Calculated properties

Within HSE06 + transition-state theory with r²SCAN prefactors, missing oxygen atom in an amorphous InGaZnO4 network quenched at 3 K/ps (simulation cell of 168 atoms, sample ID 2) (remark: a learned potential made the glass; not checked against measurements; corrected for the glass's own relaxation) is found to have an activation energy of the defect's diffusivity at charge +2, 100 to 400 °C of 1.57 eV and a log₁₀(D₀ / cm² s⁻¹) for charge state +2, 100–400 °C of 0.6.